Computed values

DFT-r2SCAN gives ZnCuLaCa (space group F$\bar{4}$3m) a mean Bader charge (Ca) of 1.30 e, a mean Bader charge (La) of 1.16 e, a mean Bader charge (Cu) of -1.28 e and a mean Bader charge (Zn) of -1.19 e. r²SCAN+rVV10 predicts that ordered AgInTe$_{0.5}$S$_{1.5}$ (space group C2) has a mean Bader charge (Ag) of 0.37 e, a mean Bader charge (In) of 1.21 e, a mean Bader charge (Te) of -0.49 e and a mean Bader charge (S) of -0.89 e. DFT-r2SCAN gives ordered SrZr$_{0.2}$Ti$_{0.8}$O$_{3}$ (space group P4/mmm) a mean Bader charge (Sr) of 1.63 e, a mean Bader charge (Zr) of 2.65 e, a mean Bader charge (Ti) of 2.34 e and a mean Bader charge (O) of -1.35 e. r²SCAN+rVV10 predicts that LaKTe$_{4}$ (space group P4/nbm) has a mean Bader charge (K) of 0.80 e, a mean Bader charge (La) of 1.70 e and a mean Bader charge (Te) of -0.63 e. DFT-r2SCAN predicts that Rh5In6 (space group Immm) has a mean Bader charge (Rh) of -0.74 e and a mean Bader charge (In) of 0.62 e. DFT-r2SCAN predicts that In$_{7}$AgLa$_{2}$ (space group P4mm) has a mean Bader charge (La) of 1.46 e, a mean Bader charge (Ag) of -0.75 e and a mean Bader charge (In) of -0.31 e. DFT-r2SCAN predicts that Sm2Co5Ga2 (space group R-3m) has a mean Bader charge (Sm) of 1.37 e, a mean Bader charge (Co) of -0.48 e and a mean Bader charge (Ga) of -0.17 e. DFT-r2SCAN predicts that alpha-ZrF$_{4}$ has a mean Bader charge (Zr) of 2.94 e and a mean Bader charge (F) of -0.73 e.